Cu4ZrS4 in I-42m
functional: MACE-MPA-0 (machine-learned potential)
enthalpy of formation: -0.6 eV atom⁻¹

cubic MgHfRhGa in F-43m, neutral missing Hf atom, 32-atom cell
functional: HSE06
mean density of states in a window of roughly ±0.4 eV centred on E_F: 0.414 states/eV per atom

trigonal Pt3Pd3Ge2Si in P3, neutral missing Ge atom (3-fold site), 27-atom cell, from the pure elements
functional: PBEsol
formation energy E_f: 2.9 eV

orthorhombic Ga2AlSb3 (100) surface in Cmc2_1, 19.4 Å film
functional: HSE06
ionization potential: 4.9 eV

Hf4CuP in P4/mcc, (101) surface, 8.1 Å film
functional: r2SCAN+SOC
workfunction: 3.7 eV

monoclinic La4CoSnBi in P2_1/m, neutral missing La atom (next to 2 Bi, 1 Co, 4 La and 3 Sn), 28-atom cell, from the pure elements
functional: PBEsol
remark: doubtful: it relaxed to a cell whose proportions differ from the given one's by over 8%
formation energy E_f: 3.0 eV

NiTeS, neutral Ni vacancy in a sheet, 36-atom cell, from the pure elements
functional: LDA
remark: doubtful: it includes the strain energy of another functional's geometry
formation energy E_f: 1.1 eV

orthorhombic Ag2HgSI2 in Cmc2_1
functional: r²SCAN
enthalpy of formation: -0.4 eV atom⁻¹